MoAl<sub>2</sub>Sr<sub>3</sub>O<sub>9</sub> (P-3m1) by r²SCAN -> ab-plane effective electron mass 1.2 m₀, electron effective mass along c 2.9 m₀
KPu2Cl7 (Cmmm) by r2SCAN+rVV10 -> m<sub>e</sub>*[010] 4.1 m₀, a-axis electron effective mass 10 m₀
SrAg2TiF8 (P2/m) by r²SCAN -> conduction-band effective mass along the bc-plane normal 4.0 m₀, electron effective mass along c 7.5 m₀, m<sub>e</sub>*[010] 16 m₀
CsHgBr (Fmmm) by r2SCAN+rVV10 -> a-axis electron effective mass 0.20 m₀, m<sub>e</sub>*[010] 0.80 m₀, electron effective mass along c 3.2 m₀
LiCoSe<sub>2</sub>O<sub>8</sub> (C2/m) by r2SCAN+U -> a-axis electron effective mass 4.3 m₀, m<sub>e</sub>*[010] 7.9 m₀
Fr<sub>3</sub>S<sub>2</sub>O<sub>8</sub> (C2/m) by r²SCAN -> m<sub>e</sub>* (4° from [001]) 5.2 m₀, m<sub>e</sub>* at 4° from the (100) plane normal 46 m₀
V<sub>3</sub>MgO<sub>4</sub>F<sub>4</sub> (Pm) by r2SCAN+U -> m<sub>e</sub>*[010] 4.8 m₀, a-axis electron effective mass 5.7 m₀
NiCs<sub>2</sub>Te<sub>2</sub> (Immm) by r2SCAN+rVV10 -> a-axis electron effective mass 0.62 m₀, m<sub>e</sub>*[010] 0.85 m₀, electron effective mass along c 5.2 m₀
FeMgLa<sub>2</sub>O<sub>6</sub> (C2/m) by r2SCAN+U -> m<sub>e</sub>* (19° from [001]) 23 m₀, m<sub>e</sub>*[010] 29 m₀
IrMgKH<sub>6</sub> (P312) by r²SCAN -> ab-plane effective electron mass 1.2 m₀, electron effective mass along c 0.80 m₀
CrCu<sub>2</sub>SiS<sub>4</sub> (I-42m) by r²SCAN -> ab-plane effective electron mass 1.1 m₀, electron effective mass along c 1.8 m₀
TiGaAcO<sub>5</sub> (C2/c) by r²SCAN -> m<sub>e</sub>* (3° from [001]) 0.81 m₀, m<sub>e</sub>* at 3° from the (100) plane normal 2.9 m₀, m<sub>e</sub>*[010] 3.4 m₀
InLiNa<sub>2</sub>Sb<sub>2</sub> (Ibam) by r2SCAN+rVV10 -> a-axis electron effective mass 0.33 m₀, m<sub>e</sub>*[010] 0.39 m₀, electron effective mass along c 0.53 m₀
C<sub>20</sub>H<sub>17</sub>NO<sub>2</sub> (P1) by r2SCAN+rVV10 -> m<sub>e</sub>* at 10° from [1−11] 2.3 m₀, m<sub>e</sub>* at 8° from [011] 6.0 m₀, m<sub>e</sub>* (21° from [100]) 15 m₀
ZnNiTcO4 (P1) by r2SCAN+U -> m<sub>e</sub>* at 16° from [10−1] 3.9 m₀, effective mass of electrons at an angle of 13° to the normal of the ab plane 6.0 m₀, m<sub>e</sub>* at 21° from [1−10] 10 m₀
TbSrTlBr<sub>6</sub> (P-31c) by r2SCAN+rVV10 -> ab-plane effective electron mass 1.5 m₀, electron effective mass along c 1.1 m₀
PtPrF<sub>7</sub> (P2<sub>1</sub>/c) by r²SCAN -> m<sub>e</sub>* (7° from [001]) 6.0 m₀, m<sub>e</sub>* at 7° from the (100) plane normal 24 m₀, m<sub>e</sub>*[010] 29 m₀
MnFrP (P4/nmm) by r2SCAN+rVV10 -> ab-plane effective electron mass 0.30 m₀, electron effective mass along c 0.52 m₀
Np<sub>2</sub>PaTl<sub>2</sub>Se<sub>6</sub> (C2/m) by r2SCAN+rVV10 -> m<sub>e</sub>*[010] 1.7 m₀, a-axis electron effective mass 2.1 m₀
MoP<sub>2</sub>O<sub>8</sub> (P-3m1) by r2SCAN+rVV10 -> ab-plane effective electron mass 0.53 m₀, electron effective mass along c 4.8 m₀
Ti<sub>4</sub>VP<sub>6</sub>O<sub>24</sub> (R-3) by r2SCAN+U -> ab-plane effective electron mass 28 m₀, electron effective mass along c 7.8 m₀
SrAlNbO5 (C2/c) by r²SCAN -> m<sub>e</sub>* (4° from [001]) 0.64 m₀, m<sub>e</sub>* at 4° from the (100) plane normal 9.8 m₀, m<sub>e</sub>*[010] 11 m₀
CoLaAsO<sub>6</sub> (C2) by r2SCAN+U -> m<sub>e</sub>* at 14° from [101] 4.9 m₀, m<sub>e</sub>* at 11° from [10−1] 15 m₀
C4H4BrCsN2O3 (P21/c) by r2SCAN+rVV10 -> m<sub>e</sub>*[010] 4.2 m₀, electron effective mass along c 25 m₀